First-principles data

crystal, space group, system, functional, result
LaIrSi3, I4mm, "Sr substituting for La, 1 in 5", r2SCAN, density of states within about 0.4 eV of the Fermi level 0.283 states/eV per atom
cubic Fe₄LaP₁₂, #204, "point defect Mn_Fe, doped with 12.5% manganese", PBEsol, density of states within about 0.4 eV of the Fermi level 0.323 states/eV per atom; spin polarisation near the Fermi level -36.42 %; net spin moment of the cell 2.476 μB; largest spin moment on one atom 2.092 μB